A complex of B substituting for Mg and Sc substituting for Mg (B_{Mg}–Sc_{Mg}) in cubic MgO (Fm-3m) (net charge 0 e) was studied in DFT-r2SCAN (remark: such values missed their lab check, which had only other elements), where its initial-state Mg 2p binding-energy shift from the perfect crystal (one atom 2.3 Å from the defect's centre) equals 0.43 eV, its initial-state Mg 2p binding-energy shift from the perfect crystal (one atom 2.4 Å from the defect's centre) equals 0.43 eV, its initial-state Mg 2p binding-energy shift from the perfect crystal (one atom 3.1 Å from the defect's centre) equals -0.01 eV, its initial-state Mg 2p binding-energy shift from the perfect crystal (one atom 3.5 Å from the defect's centre) equals -0.57 eV, its initial-state Mg 2p binding-energy shift from the perfect crystal (one atom 3.6 Å from the defect's centre) equals 0.11 eV and its initial-state Mg 2p binding-energy shift from the perfect crystal (one atom 3.7 Å from the defect's centre, the lower in value of 2 sorts there) equals -0.57 eV.